Computed values

With r2SCAN, we obtain for Zr2IrAs (P21/m) a plasma frequency of 3.33 eV, a rms Fermi velocity of 3.79 ×10⁵ m/s, a resistivity times mean free path of 18.4 ×10⁻¹⁶ Ω m², a lowest plasma frequency of 2.86 eV, a highest plasma frequency of 3.87 eV and a resistivity times mean free path along best axis of 15.3 ×10⁻¹⁶ Ω m². Calculations on NiCoTe2 (Ibam) with r2SCAN+rVV10 yield a plasma frequency of 2.60 eV, a rms Fermi velocity of 3.38 ×10⁵ m/s, a resistivity times mean free path of 26.4 ×10⁻¹⁶ Ω m², a lowest plasma frequency of 1.59 eV, a highest plasma frequency of 3.10 eV and a resistivity times mean free path along best axis of 19.3 ×10⁻¹⁶ Ω m².